First-principles data

We ran r2SCAN meta-GGA on monoclinic Y2ScHfP4 (P2/m) and found that its Im ε_inter at ħω = 0.5 eV is 2.1, its Im ε_inter at ħω = 0.75 eV is 0.87, its Im ε_inter at ħω = 1 eV is 2.6, its Im ε_inter at ħω = 1.25 eV is 5.5, its Im ε_inter at ħω = 1.5 eV is 6.2 and its Im ε_inter at ħω = 2 eV is 8.1.
We ran r²SCAN+rVV10 on tetragonal Sr4AsP2 (I-42d) and found that its Im ε_inter at ħω = 0.5 eV is 23, its Im ε_inter at ħω = 0.75 eV is 9.6, its Im ε_inter at ħω = 1 eV is 7.5, its Im ε_inter at ħω = 1.25 eV is 2.9, its Im ε_inter at ħω = 1.5 eV is 0.76 and its Im ε_inter at ħω = 2 eV is 0.21.
When orthorhombic Rh5AuZn6 (Immm) is calculated with r2SCAN meta-GGA, the Im ε_inter at ħω = 0.5 eV is 48, the Im ε_inter at ħω = 0.75 eV is 22, the Im ε_inter at ħω = 1 eV is 18, the Im ε_inter at ħω = 1.25 eV is 17, the Im ε_inter at ħω = 1.5 eV is 17 and the Im ε_inter at ħω = 2 eV is 18.
We ran r2SCAN meta-GGA on tetragonal MgHf2Zr (P4/mmm) and found that its Im ε_inter at ħω = 0.5 eV is 63, its Im ε_inter at ħω = 0.75 eV is 45, its Im ε_inter at ħω = 1 eV is 41, its Im ε_inter at ħω = 1.25 eV is 39, its Im ε_inter at ħω = 1.5 eV is 35 and its Im ε_inter at ħω = 2 eV is 19.